Calculated properties

1. wurtzite aluminum nitride, B<sub>Al</sub>–V<sub>Al</sub>, charge -1, spin 1, about C1 symmetry, nucleus: Al with 4 N at 1.87 to 1.93 Å, 4.55 Å from the atom with the most spin: HSE06 quadrupole coupling eQVzz/h of ²⁷Al 6.07 MHz, field-gradient asymmetry η 0.18, net spin on the atom (in its Voronoi cell) -0.003 electrons, net s spin on the atom (in its PAW sphere) -0.003 electrons, net p spin on the atom (in its PAW sphere) -0.006 electrons, net d spin on the atom (in its PAW sphere) 0.003 electrons